DFT results

Co2Pd3Ni3 (Pmmm)
functional: PBEsol
D(E) averaged from about 0.2 eV below to about 0.2 eV above E_F: 1.490 states/eV per atom
spin polarization near the Fermi level: -78.17 %
Hill-averaged shear modulus G_H: 93.95 GPa
E_VRH: 246.0 GPa
maximum atom-resolved spin moment: 1.902 μB
isotropic Poisson ratio (VRH): 0.309

Hf2InN (#166), +2% uniaxial deformation along [11-20], cell otherwise fixed
functional: MS1
remark: doubtful
⟨v_F⟩: 4.541 10⁵ m/s

Ta2Pd (#140)
functional: PBEsol
atomic volume: 17.0 A^3/atom

LaTiO3 (P3m1)
functional: PBEsol
D(E) averaged from about 0.2 eV below to about 0.2 eV above E_F: 0.513 states/eV per atom
spin polarization near the Fermi level: 91.61 %
maximum atom-resolved spin moment: 0.821 μB
measured: LaTiO3 (Pnma): ordered moment 0.45 μB (for Ti, 10 K, G-type antiferromagnet, powder neutron diffraction)

TiRu5CoAl5 (#119)
functional: PBEsol
remark: without LO-TO splitting
highest optical phonon frequency at Γ: 368 1/cm

In2Ga5P5Sb2 (R3m), at 1 GPa
functional: HSE06
calculated bandgap energy: 0.41 eV

MnBeSe2 (#122)
functional: CAM-B3LYP
remark: not the ground state
maximum atom-resolved spin moment: 4.494 μB

Hf3Pt (#223)
functional: optB88-vdW
remark: doubtful: it includes the strain energy of another functional's geometry
formation enthalpy: -0.56 eV/atom

LiSeAsS (Cm)
functional: HSE06
formation enthalpy: -0.64 eV/atom

C2N2Se (#64), 2 GPa
functional: HISS
calculated bandgap energy: 5.10 eV

HfNb4CN4 (R3m)
functional: PBEsol
calculated bandgap energy: 0.00 eV

Nb2RuAl3 (#194)
functional: LDA
D(E) averaged from about 0.4 eV below to about 0.4 eV above E_F: 0.657 states/eV per atom

Fe2InS2 (#139)
functional: AM05
formation enthalpy: -0.40 eV/atom

CaSbS3 (#148)
functional: N12
remark: doubtful: it includes the strain energy of another functional's geometry
formation enthalpy: -0.72 eV/atom

Cs2Li2RhO4 (#71)
functional: HSE06
net magnetic moment μ: 0.11 μ_B/atom

FeCoNi4 (#47)
functional: r2SCAN
D(E) averaged from about 0.2 eV below to about 0.2 eV above E_F: 0.759 states/eV per atom
spin polarization near the Fermi level: -63.58 %
maximum atom-resolved spin moment: 2.986 μB

MgCrIn4Se8 (#160)
functional: PET-OMat-S (machine-learned potential)
atomic volume: 26.4 A^3/atom

ordered Sc0.8Ga0.2N (#87)
functional: r2SCAN
atomic volume: 11.1 A^3/atom

LaLi5 (#216)
functional: HSE06
bulk modulus B: 18 GPa

SrPtPb (#187)
functional: PBEsol
formation enthalpy: -0.57 eV/atom

Ga4Te2SeS (#6), [010] axis strained uniaxially by +1%
functional: rev-vdW-DF2
atomic volume: 27.3 A^3/atom

NiCuCl6 (#148)
functional: TPSS
D(E) averaged from about 0.2 eV below to about 0.2 eV above E_F: 1.002 states/eV per atom

Na2BeSnP2 (#156)
functional: SevenNet-l3i5 (machine-learned potential)
formation enthalpy: -0.37 eV/atom

Ba2PdHg3Ga4 (#115)
functional: HSE06
remark: without LO-TO splitting
highest optical phonon frequency at Γ: 182 1/cm